DFT results

low cristobalite (silicon dioxide), +2.4% uniaxial strain along [100], other dimensions held by r²SCAN -> calculated VBM–CBM gap 6.26 eV [experiment: unstrained SiO2 (phase not stated): band gap = 9.0 eV (300 K)]
tantalum monoxide [Pm-3m] by r²SCAN -> compression modulus 283 GPa
CuAu-I-type MnPd by PBE (remark: not the ground state; doubtful) -> electronic density of states near the Fermi level (within about 0.2 eV) 0.414 states/eV per atom
TaNbO5 [Pm], -1% uniaxial strain along [100] by rev-vdW-DF2 -> calculated VBM–CBM gap 1.74 eV